[HSE06 hybrid DFT] Si2SnGe (space group Cc): minimum distance from Ge to its nearest neighbors = 2.413 angstrom, largest Ge–ligand distance in the first coordination shell = 2.634 angstrom
[HSE06 hybrid DFT] thortveitite-type Sc2Ge2O7 (space group C2/m): minimum distance from Ge to its nearest neighbors = 1.721 angstrom, largest Ge–ligand distance in the first coordination shell = 1.759 angstrom
[r2SCAN meta-GGA] CuAgGeS₂Te (space group Cm): minimum distance from Ge to its nearest neighbors = 2.211 angstrom, largest Ge–ligand distance in the first coordination shell = 2.240 angstrom
[r2SCAN meta-GGA] Sn7Ge (space group Cm): minimum distance from Ge to its nearest neighbors = 2.693 angstrom, largest Ge–ligand distance in the first coordination shell = 2.728 angstrom